Computed values

ωB97M-V//r2SCAN+rVV10 predicts that the reaction O-H* + SiMe3(NMe2) + NH3 → O-SiMe3* + HNMe2 + NH3 (first ligand exchange) on hydroxylated α-cristobalite SiO2(101) with 4.9 single silanols per nm² (lateral cell area of 1.63 nm²) (remark: not checked against measurements) has a co-adsorption energy of both molecules before reaction, negative if bound of -1.54 eV, a reaction energy ΔE, separated reactants → separated products of -0.92 eV, a ΔE_rxn from the separated reactants to the separated products, at the most favourable site found of -1.03 eV, an energy of the adsorbed products relative to the separated reactants, before desorption of -2.11 eV and an energy required to desorb both gaseous products of 1.19 eV.
ωB97M-V//r2SCAN+rVV10 with a CCSD(T) cluster correction gives the etch step (*O)(*Si)(*SiH)SiF + HF(g) + H2O(g) → (*O)(*Si)SiF2 + *SiH2 + H2O(g) (HF breaking the Si-Si dimer bond, with H2O as the proton's relay; O inserted in one of its back bonds) on Si(100)-(2×1), with one H on each dimer atom (1.18 nm² cell) (remark: not checked against measurements) a co-adsorption energy of both molecules before reaction (negative if bound) of -0.81 eV, an overall reaction energy, separated reactants to separated products of -1.95 eV, a ΔE from separated reactants to adsorbed products, prior to desorption of -2.18 eV and an E_des of the gaseous product of 0.23 eV.